beryllium dihydride (I-42d), temperature: 300, mass of: Be, mass: 36.0 / Boltzmann equation in r2SCAN, with Be's mass set to 36 / mean lattice thermal conductivity at 300 K by the Boltzmann equation in r2SCAN, with one element's mass changed 18.41 W/(m K) / lattice thermal conductivity in its best direction at 300 K by the Boltzmann equation in r2SCAN, with one element's mass changed 18.73 W/(m K) / lattice thermal conductivity in its worst direction at 300 K by the Boltzmann equation in r2SCAN, with one element's mass changed 17.77 W/(m K) / ratio of the best direction's lattice thermal conductivity to the worst's at 300 K by the Boltzmann equation in r2SCAN, with one element's mass changed 1.05 / mean lattice thermal conductivity with one isotope of each element at 300 K by the Boltzmann equation in r2SCAN, with one element's mass changed 18.41 W/(m K) / mean width of the phonons, as a share of their frequency, at 300 K by the Boltzmann equation in r2SCAN, with one element's mass changed 4.0 %
GaZrS3 (P3m1), temperature: 300, mass of: Ga, mass: 45.6 / Boltzmann equation in r2SCAN+rVV10, with Ga's mass set to 45.6 / mean lattice thermal conductivity at 300 K by the Boltzmann equation in r2SCAN, with one element's mass changed 14.89 W/(m K) / lattice thermal conductivity in its best direction at 300 K by the Boltzmann equation in r2SCAN, with one element's mass changed 21.90 W/(m K) / lattice thermal conductivity in its worst direction at 300 K by the Boltzmann equation in r2SCAN, with one element's mass changed 0.86 W/(m K) / ratio of the best direction's lattice thermal conductivity to the worst's at 300 K by the Boltzmann equation in r2SCAN, with one element's mass changed 25.35 / mean lattice thermal conductivity with one isotope of each element at 300 K by the Boltzmann equation in r2SCAN, with one element's mass changed 15.44 W/(m K) / mean width of the phonons, as a share of their frequency, at 300 K by the Boltzmann equation in r2SCAN, with one element's mass changed 2.4 %